When scheelite ScVO4 ((001) plane strained biaxially by +0.75%) is calculated with r2SCAN+D3(BJ), the energy relative to the unstrained cell is 1.288 meV/atom and the mean in-plane stress, positive in tension is 2.637 GPa.

When Ga2Se3 (I4_1md, #109) (+2.4% biaxial strain in (001), no Poisson relaxation) is calculated with DFT (r2SCAN), the energy relative to the unstrained cell is 7.939 meV/atom and the mean in-plane stress, positive in tension is 1.786 GPa.

When BaGeAs2O8 (C2/m, #12) ((001) plane strained biaxially by -1%) is calculated with DFT (PBEsol), the energy relative to the unstrained cell is 1.570 meV/atom and the mean in-plane stress, positive in tension is -1.826 GPa.

We ran rVV10 on TeAsCl (P63mc) (+1.2% uniaxial strain along [1-100]) and found that its energy relative to the unstrained cell is 0.694 meV/atom and its uniaxial stress, positive in tension is 0.670 GPa.

We ran DFT (PBEsol) on Ga2AlNP2 (P3m1) (+2% biaxial strain in the (0001) plane) and found that its energy relative to the unstrained cell is 8.192 meV/atom and its mean in-plane stress, positive in tension is 3.770 GPa.

We ran PET-MAD-S 1.6 (machine-learned potential) on B19 MoRh (Pmma) (+3% shear strain between [100] and [001]) and found that its energy relative to the unstrained cell is 3.977 meV/atom and its shear stress is 2.958 GPa.

We ran WC on ZnTe (P6422) (-1.2% biaxial strain in the (11-20) plane) and found that its energy relative to the unstrained cell is 2.724 meV/atom and its mean in-plane stress, positive in tension is -1.438 GPa.

When SnSb2Te4 (R-3m, #166) ((0001) plane strained biaxially by +2.4%) is calculated with rVV10, the energy relative to the unstrained cell is 7.368 meV/atom and the mean in-plane stress, positive in tension is 1.410 GPa.

When CaGe2O5 (P-1) (+1% biaxial strain in the (100) plane) is calculated with PET-OMat-S (machine-learned potential), the energy relative to the unstrained cell is 1.915 meV/atom and the mean in-plane stress, positive in tension is 2.579 GPa.

We ran DFT-LDA on TaMnIrAl (F-43m, #216) (+1.5% [111] uniaxial strain, lateral dimensions fixed) and found that its energy relative to the unstrained cell is 4.052 meV/atom and its uniaxial stress, positive in tension is 6.263 GPa.

We ran DFT (r2SCAN) on K2HgSnSe4 (I-42m) (+1.5% biaxial strain in the (001) plane) and found that its energy relative to the unstrained cell is 1.908 meV/atom and its mean in-plane stress, positive in tension is 0.682 GPa.

When YHBr2 (P63/mmc) (-1.2% biaxial strain in the (0001) plane) is calculated with DFT-LDA, the energy relative to the unstrained cell is 2.560 meV/atom and the mean in-plane stress, positive in tension is -1.661 GPa.